rev-vdW-DF2 run on CH3CHCHC(CH3)O* on Mo(110) (remark: this method missed its lab check on binding energies) finished: harmonic free energy of adsorption at 10 Pa (200 °C) = -1.63 eV, harmonic free energy of adsorption at 10 Pa (300 °C) = -1.31 eV, harmonic free energy of adsorption at 10 Pa (400 °C) = -1.00 eV
rev-vdW-DF2 run on H2O* on Ni/Si-terminated NiSi(111) (remark: this method missed its lab check on binding energies) finished: harmonic free energy of adsorption at 10 Pa (200 °C) = 0.52 eV, harmonic free energy of adsorption at 10 Pa (300 °C) = 0.74 eV, harmonic free energy of adsorption at 10 Pa (400 °C) = 0.96 eV
RPBE//rev-vdW-DF2 run on IrCl(CO)3* on Ir(111) (remark: the same calculation in rev-vdW-DF2 missed its lab check on binding energies) finished: harmonic free energy of adsorption at 10 Pa (200 °C) = -0.13 eV, harmonic free energy of adsorption at 10 Pa (300 °C) = 0.16 eV, harmonic free energy of adsorption at 10 Pa (400 °C) = 0.45 eV
RPBE//rev-vdW-DF2 run on CH3CCH* on Ru(10-11) (remark: the same calculation in rev-vdW-DF2 missed its lab check on binding energies) finished: harmonic free energy of adsorption at 10 Pa (200 °C) = -1.05 eV, harmonic free energy of adsorption at 10 Pa (300 °C) = -0.79 eV, harmonic free energy of adsorption at 10 Pa (400 °C) = -0.53 eV
rev-vdW-DF2 run on WO2F2 adsorbed on W(110) (remark: this method missed its lab check on binding energies) finished: harmonic free energy of adsorption at 10 Pa (200 °C) = -2.36 eV, harmonic free energy of adsorption at 10 Pa (300 °C) = -2.08 eV, harmonic free energy of adsorption at 10 Pa (400 °C) = -1.81 eV
r2SCAN+rVV10//rev-vdW-DF2 run on SiBr3CH3/C49-TiSi2(021) (Si-terminated, a < c < b) (remark: the same calculation in rev-vdW-DF2 missed its lab check on binding energies) finished: harmonic free energy of adsorption at 10 Pa (200 °C) = 0.84 eV, harmonic free energy of adsorption at 10 Pa (300 °C) = 1.10 eV, harmonic free energy of adsorption at 10 Pa (400 °C) = 1.35 eV
r2SCAN+rVV10//rev-vdW-DF2 run on surface-bound NiI2 on silicon-terminated NiSi2(111) (remark: the same calculation in rev-vdW-DF2 missed its lab check on binding energies) finished: harmonic free energy of adsorption at 10 Pa (200 °C) = -1.95 eV, harmonic free energy of adsorption at 10 Pa (300 °C) = -1.68 eV, harmonic free energy of adsorption at 10 Pa (400 °C) = -1.41 eV
r2SCAN+rVV10//rev-vdW-DF2 run on surface-bound SiH3N(CH3)2 on silicon-terminated Mo3Si(110) (remark: the same calculation in rev-vdW-DF2 missed its lab check on binding energies) finished: harmonic free energy of adsorption at 10 Pa (200 °C) = -0.98 eV, harmonic free energy of adsorption at 10 Pa (300 °C) = -0.68 eV, harmonic free energy of adsorption at 10 Pa (400 °C) = -0.38 eV
RPBE//rev-vdW-DF2 run on C2H2/RhSi(011) (MnP-type, Si-terminated, axes b < a < c) (remark: the same calculation in rev-vdW-DF2 missed its lab check on binding energies) finished: harmonic free energy of adsorption at 10 Pa (200 °C) = -0.32 eV, harmonic free energy of adsorption at 10 Pa (300 °C) = -0.05 eV, harmonic free energy of adsorption at 10 Pa (400 °C) = 0.21 eV
optB88-vdW//rev-vdW-DF2 run on AlH3 adsorbed on Al-terminated θ-CuAl2(001) (remark: the same calculation in rev-vdW-DF2 missed its lab check on binding energies) finished: harmonic free energy of adsorption at 10 Pa (200 °C) = -0.65 eV, harmonic free energy of adsorption at 10 Pa (300 °C) = -0.39 eV, harmonic free energy of adsorption at 10 Pa (400 °C) = -0.13 eV
r2SCAN+rVV10//rev-vdW-DF2 run on C2H6 adsorbed on Si-terminated HfSi(210) (axes b < c < a) (remark: the same calculation in rev-vdW-DF2 missed its lab check on binding energies) finished: harmonic free energy of adsorption at 10 Pa (200 °C) = 0.57 eV, harmonic free energy of adsorption at 10 Pa (300 °C) = 0.78 eV, harmonic free energy of adsorption at 10 Pa (400 °C) = 0.98 eV
optB88-vdW//rev-vdW-DF2 run on AlH2(Me-amd) on Al/Co-terminated CoAl(110), Me-amd: N,N'-dimethylacetamidinate (remark: the same calculation in rev-vdW-DF2 missed its lab check on binding energies) finished: harmonic free energy of adsorption at 10 Pa (200 °C) = -2.23 eV, harmonic free energy of adsorption at 10 Pa (300 °C) = -1.96 eV, harmonic free energy of adsorption at 10 Pa (400 °C) = -1.69 eV
optB88-vdW//rev-vdW-DF2 run on Co(iPr-dad)2 adsorbed on Si-terminated CoSi2(111), iPr-dad: 1,4-diisopropyl-1,4-diazabutadiene (remark: the same calculation in rev-vdW-DF2 missed its lab check on binding energies) finished: harmonic free energy of adsorption at 10 Pa (200 °C) = -0.04 eV, harmonic free energy of adsorption at 10 Pa (300 °C) = 0.29 eV, harmonic free energy of adsorption at 10 Pa (400 °C) = 0.62 eV
optB88-vdW//rev-vdW-DF2 run on CO adsorbed on Ni-terminated δ-Ni2Si(100) (axes b < a < c) (remark: the same calculation in rev-vdW-DF2 missed its lab check on binding energies) finished: harmonic free energy of adsorption at 10 Pa (200 °C) = -0.65 eV, harmonic free energy of adsorption at 10 Pa (300 °C) = -0.43 eV, harmonic free energy of adsorption at 10 Pa (400 °C) = -0.20 eV
r2SCAN+rVV10//rev-vdW-DF2 run on HBr adsorbed on Si-terminated ZrSi2(021) (axes c < a < b) (remark: the same calculation in rev-vdW-DF2 missed its lab check on binding energies; some starts fell apart, so it may be short-lived) finished: harmonic free energy of adsorption at 10 Pa (200 °C) = 0.74 eV, harmonic free energy of adsorption at 10 Pa (300 °C) = 0.95 eV, harmonic free energy of adsorption at 10 Pa (400 °C) = 1.16 eV
rev-vdW-DF2 run on Ta((CH3)3CN)(N(CH3)2)3 adsorbed on Al-terminated Al3Ta(110) (remark: this method missed its lab check on binding energies) finished: harmonic free energy of adsorption at 10 Pa (200 °C) = -0.65 eV, harmonic free energy of adsorption at 10 Pa (300 °C) = -0.27 eV, harmonic free energy of adsorption at 10 Pa (400 °C) = 0.12 eV
r2SCAN+rVV10//rev-vdW-DF2 run on MoI3 adsorbate on the silicon-terminated (112) face of tetragonal-phase MoSi2 (remark: the same calculation in rev-vdW-DF2 missed its lab check on binding energies) finished: harmonic free energy of adsorption at 10 Pa (200 °C) = -4.00 eV, harmonic free energy of adsorption at 10 Pa (300 °C) = -3.70 eV, harmonic free energy of adsorption at 10 Pa (400 °C) = -3.40 eV
optB88-vdW//rev-vdW-DF2 run on cyclo[CH(SiI3)CHCHCHCH] adsorbate on the Si-terminated IrSi(011) facet (axes b < a < c) (remark: the same calculation in rev-vdW-DF2 missed its lab check on binding energies) finished: harmonic free energy of adsorption at 10 Pa (200 °C) = -0.26 eV, harmonic free energy of adsorption at 10 Pa (300 °C) = 0.07 eV, harmonic free energy of adsorption at 10 Pa (400 °C) = 0.40 eV
optB88-vdW//rev-vdW-DF2 run on Ni(dmap)2 adsorbed on Ni(111), dmap: 1-dimethylamino-2-propoxide (remark: the same calculation in rev-vdW-DF2 missed its lab check on binding energies) finished: harmonic free energy of adsorption at 10 Pa (200 °C) = -1.16 eV, harmonic free energy of adsorption at 10 Pa (300 °C) = -0.87 eV, harmonic free energy of adsorption at 10 Pa (400 °C) = -0.59 eV
rev-vdW-DF2 run on CH2CHI* on Pt(111) (remark: this method missed its lab check on binding energies) finished: harmonic free energy of adsorption at 10 Pa (200 °C) = -0.83 eV, harmonic free energy of adsorption at 10 Pa (300 °C) = -0.55 eV, harmonic free energy of adsorption at 10 Pa (400 °C) = -0.27 eV
RPBE//rev-vdW-DF2 run on CH3C(CH3)O* on Si/Ti-terminated Ti5Si3(0001) (remark: the same calculation in rev-vdW-DF2 missed its lab check on binding energies; its magnetic state may differ from rev-vdW-DF2's; the program warned about an electronic state) finished: harmonic free energy of adsorption at 10 Pa (200 °C) = -0.12 eV, harmonic free energy of adsorption at 10 Pa (300 °C) = 0.17 eV, harmonic free energy of adsorption at 10 Pa (400 °C) = 0.44 eV
rev-vdW-DF2 run on CHCOH* on Co(0001) (remark: this method missed its lab check on binding energies) finished: harmonic free energy of adsorption at 10 Pa (200 °C) = -1.96 eV, harmonic free energy of adsorption at 10 Pa (300 °C) = -1.69 eV, harmonic free energy of adsorption at 10 Pa (400 °C) = -1.41 eV
rev-vdW-DF2 run on CH2CHCHCH2* on Rh(111) (remark: this method missed its lab check on binding energies) finished: harmonic free energy of adsorption at 10 Pa (200 °C) = -0.95 eV, harmonic free energy of adsorption at 10 Pa (300 °C) = -0.68 eV, harmonic free energy of adsorption at 10 Pa (400 °C) = -0.40 eV
optB88-vdW//rev-vdW-DF2 run on CH3Cl* on N/Ti-terminated TiN(100) (remark: the same calculation in rev-vdW-DF2 missed its lab check on binding energies) finished: harmonic free energy of adsorption at 10 Pa (200 °C) = 0.55 eV, harmonic free energy of adsorption at 10 Pa (300 °C) = 0.77 eV, harmonic free energy of adsorption at 10 Pa (400 °C) = 0.98 eV